DFT results

cobalt diffusion along the (10-12)[1-210] symmetric tilt grain boundary in hexagonal close-packed ruthenium was studied in PBEsol (remark: the same calculation in r2SCAN missed its lab check), where its migration energy of the Co–vacancy pair on Ru sites along [1-210] equals 2.91 eV, its migration energy of the Co–vacancy pair on Ru sites along [10-1-1] equals 2.79 eV and its Co interstitial(cy) migration barrier along [1-210] equals 0.75 eV.